First-principles data

Crystal	Method	Remark	Activation energy (Ea) relative to the adsorbed reactant state [eV]
CH3C(C)NCCHN* fragmentation step giving CH3C(C)NC* + HCN* on a CoAl(110) slab with an Al/Co mixed termination	r²SCAN+rVV10//rev-vdW-DF2	the same calculation in rev-vdW-DF2 missed its lab check; the energy of spin polarization is rev-vdW-DF2's; the slab's lower magnetic state isn't used	1.28